- LaFe2Pb (P6_3/mmc): LDA energy of formation 0.1 eV/atom
- InGa3P2Sb2 (I-4m2): r2SCAN energy of formation -0.3 eV/atom
- SiSb4Te7 (P-3m1): HSE06 (remark: doubtful: it includes the strain energy of another functional's geometry) energy of formation -0.1 eV/atom
- H4PbNCl3 (R3): r2SCAN+rVV10 energy of formation -0.9 eV/atom